Computed values

[r2SCAN] Ir₂Rh₂Si₃As (#14), (100)-oriented surface: molecular H₂O adsorption energy (DFT, r2SCAN) = -0.29 eV
[r²SCAN, against HSE06's band edges] ordered ScGa₀.₅Al₀.₅Te₃ (#31), Hᵢ: E_f(H_i⁺, EF = E_VBM) = 1.28 eV
[DD-r²SCANH with spin-orbit coupling] ordered Mg₀.₅Zn₀.₅O (#33): calculated E_gap = 5.40 eV [measured: Mg0.5Zn0.5O (alloy): band gap 4.5 eV (film, metastable solid solution)]
[r2SCAN] NbScC₂ (#166), neutral Va_C, C-rich: defect formation energy = 0.31 eV